First-principles data

| formula | space group | case | functional | distance between Ti and its nearest neighbor C in the 0 charge state [Å] | displacement of Ti from the lattice site in charge state 0 [Å] | distance between Ti and its nearest neighbor C in the -1 charge state [Å] | displacement of Ti from the lattice site in charge state -1 [Å] |
|---|---|---|---|---|---|---|---|
| 4H-SiC | P6$_{3}$mc | titanium atom occupying a silicon lattice site (Ti$_{\mathrm{Si}}$), lattice site of multiplicity 2 and Wyckoff letter a, bonded to 4 C, bond lengths averaging 1.88 Å | DD-RSH-CAM | 1.99 | 0.05 | 2.05 | 0.08 |